Simulation summary

Crystal; Case; Method; Remark; Result
Ti replacing Si at the coincidence-lattice interface between Ru(0001) and Si-terminated CoSi2(111); one solute per 0.86 nm² of interface, lattice-matched at 7:13 surface cells with a 5.2° twist, mismatch strain of 2% and 2% taken up by Ru; r2SCAN meta-GGA; "not checked against measurements; an idealized interface, with no sites tried inside the Ru; the conductor would break within itself first"; free-surface segregation energy from a substitutional site in bulk CoSi2 (negative if bound) (solute on the Ru fracture surface) 1.40 eV
Ru substituting for Co at the coincidence interface of Si-terminated CoSi2(111) with Si-terminated 3C-SiC(111); one solute atom per 1.10 nm², matched at 9:13 surface cells, rotated by 13.9°, SiC strained by 1.5% and 1.5%; r2SCAN meta-GGA; "not checked against measurements; an idealized interface, with no sites tried inside the SiC; includes a transfer of charge that parted faces wouldn't have"; free-surface segregation energy from a substitutional site in bulk CoSi2 (negative if bound) (solute on the SiC fracture surface) 0.96 eV